Computed values

In17Li3N18 (Cm, No. 8), interstitial copper (Cu_i) by r2SCAN meta-GGA (remark: may include the filling of a band) -> binding energy of a single interstitial Cu atom -1.19 eV
V3NbO10 (Pmn2_1, No. 31), interstitial copper (Cu_i) by r2SCAN meta-GGA -> binding energy of a single interstitial Cu atom 0.45 eV, V(host + one Cu atom) − V(host) -7.5 Å³, change in the cell's net magnetic moment due to a single copper interstitial 1 Bohr magnetons
Cr2Zr2TiO12 (Pbcn), interstitial Cu by r2SCAN meta-GGA -> binding energy of a single interstitial Cu atom 0.00 eV, V(host + one Cu atom) − V(host) -2.7 Å³, change in the cell's net magnetic moment due to a single copper interstitial 1 Bohr magnetons
Li2HgGeTe4 (I-42m), interstitial Cu by r2SCAN+rVV10 (remark: with one Li atom pushed out of its site, may include the filling of a band) -> binding energy of a single interstitial Cu atom -0.67 eV
Ti3Mg2Se8 (P2_13, No. 198), interstitial copper (Cu_i) by r2SCAN meta-GGA (remark: may include the filling of a band) -> binding energy of a single interstitial Cu atom 0.00 eV
Cd14GeSe16 (I-42m, No. 121), interstitial copper (Cu_i) by r2SCAN+rVV10 (remark: may include the filling of a band) -> binding energy of a single interstitial Cu atom 0.30 eV
CaTe2O7 (Imma), interstitial Cu by r2SCAN meta-GGA (remark: may include the filling of a band) -> binding energy of a single interstitial Cu atom -0.09 eV
NbBiNa2O6 (R-3, No. 148), interstitial copper (Cu_i) by r2SCAN meta-GGA -> binding energy of a single interstitial Cu atom -0.72 eV, V(host + one Cu atom) − V(host) 18.7 Å³, change in the cell's net magnetic moment due to a single copper interstitial 1 Bohr magnetons